compound & space group & functional & formation energy from the elements [eV per atom] \\
\hline
hexagonal KCd(CO$_{3}$)F & P$\bar{6}$c2 & r²SCAN & -1.94 \\
trigonal dipotassium hexafluorotitanate & P$\bar{3}$m1 & r²SCAN+rVV10 & -3.58 \\
trigonal Na$_{2}$Si(O$_{2}$)$_{3}$ & P321 & HSE06 & -1.17 \\
trigonal Ca$_{2}$YH$_{2}$F$_{5}$ & P3m1 & r²SCAN & -3.26 \\